First-principles data

| compound | case | theory | mean nearest-neighbour (NN) spacing [Å] | slab thickness between the outermost nuclei [Å] | closest atom–atom distance [Å] |
|---|---|---|---|---|---|
| HT-clinoenstatite MgSiO3 (001) surface | 4.9 Å thick film | DFT-PBEsol | 1.698 | 3.656 | 1.603 |